Computed values

Q: What does r2SCAN ΔSCF on r2SCAN+rVV10 geometries give for an N atom (in C16H41HfN4; bonded to H, 2 C and Hf) of reacted Hf(NEt2)4 (turned into C16H41HfN4 (with H from the slab, on O)) on (-111)-oriented monoclinic HfO2 after surface hydroxylation (2.3 × 10¹⁴ terminal and 2.3 × 10¹⁴ bridging OH groups/cm²) (surface coverage 0.57 nm⁻²) (remark: its lab check passed, but had no case like this; other products may be lower)?
A: The N 1s binding energy (referenced to the vacuum level of the adsorbate-free surface, calibrated to one measured line) is 404.34 eV.

Task: estimate the PBEsol ΔSCF on r2SCAN+rVV10 geometries result for an N atom (in C6H17HfN2S; bonded to 2 C and Hf; one of 2 alike) of the adsorbed product of the step O-Hf(NEtMe)3* + H2S → O-Hf(NEtMe)2(SH)* + HNEtMe (earlier: Hf(NEtMe)4 binds at O-H and loses NEtMe as HNEtMe) on α-cristobalite SiO2(101) with 4.9 single silanols per nm² (coverage 0.61 per nm²) (remark: its lab check passed, but had no case like this; the product may have lower forms).
Answer: N 1s binding energy (referenced to the vacuum level of the adsorbate-free surface, calibrated to one measured line) 402.96 eV

Task: estimate the RPBE ΔSCF on r2SCAN+rVV10 geometries result for a surface N atom (bonded to 3 Ti, and to Ga of the adsorbate; level with the adsorbate-free surface's top heavy atom) beside the adsorbed product of the step N-H* + GaMe3 → N-GaMe2* + CH4 on (111)-oriented TiN with one NH on every N site of the next growth layer (surface coverage 1.08 nm⁻²) (remark: its lab check passed, but had no case like this; an idealized termination; the product may have lower forms).
Answer: N 1s core-level binding energy relative to EF (calibrated against one experimental peak) 396.07 eV and N 1s core-level shift with respect to the substrate line -1.15 eV

Task: estimate the r2SCAN ΔSCF on r2SCAN+rVV10 geometries result for an N atom (in C6H17HfN3; bonded to 2 C and Hf, and to Si of the surface) of reacted Hf(NMe2)4 (split into C6H17HfN3 (on N and Si), H (on N) and C2H6N (on Si)) on bare β-Si3N4(10-10) (coverage 0.76 per nm²) (remark: its lab check passed, but had no case like this; other products may be lower).
Answer: N 1s binding energy (referenced to the vacuum level of the adsorbate-free surface, calibrated to one measured line) 405.78 eV, N 1s core-level shift with respect to the substrate line 2.26 eV, N 1s XPS shift due to initial-state effects, measured from the substrate's own peak 2.05 eV and final-state (screening) contribution to the N 1s binding energy shift from the substrate line 0.21 eV

Q: What does HSE06 ΔSCF on r2SCAN+rVV10 geometries give for a surface N atom (bonded to 3 Al, and to Hf of the adsorbate; level with the adsorbate-free surface's top heavy atom) beside intact adsorbed Hf(NMe2)4 on bare, unpassivated (10-10) AlN (surface coverage 0.59 nm⁻²) (remark: its lab check passed, but had no case like this; partly dissociated, with a bond stretched by over 18%)?
A: The N 1s binding energy (referenced to the vacuum level of the adsorbate-free surface, calibrated to one measured line) is 400.92 eV and the N 1s core-level shift with respect to the substrate line is -0.20 eV.

Task: estimate the PBEsol ΔSCF on r2SCAN+rVV10 geometries result for an N atom (bonded to 2 C and Al; one of 2 alike) of intact adsorbed Al(NMe2)3 on Si(100)(2×1) with 0.5 ML OH and 0.5 ML H paired on each dimer, with OH confined to one side of the row (surface coverage 0.85 nm⁻²) (remark: its lab check passed, but had no case like this; the surface is metastable, as it has a lower form; at best metastable, as a reacted form is lower).
Answer: N 1s binding energy (referenced to the vacuum level of the adsorbate-free surface, calibrated to one measured line) 401.85 eV